rMS-RPBEl predicts that strontium magnesium phosphide (SrMg₅P₄) (P3̄m1, #164) has an electron effective mass of 0.49 m_e.
r2SCAN predicts that MgCdPbZnSe4 (I-4) has an electron effective mass of 0.45 m_e.